Computed values

(0001)-oriented Co coated with Co by thermal ALD (CoCp(CO)2, then O3), doses: 10 Pa for 2 s then 100 Pa for 10 s, with 5 s purges / a mean-field microkinetic model on RPBE//rev-vdW-DF2 (worse than guessing on published processes) (remark: this model missed its lab check; the growth of metal is probably false, as such processes give oxides; the model has no sink for the precursor's carbon, so any that stays limits growth) / minimum temperature of the ALD window, scanned from 50 to 400 °C 350 °C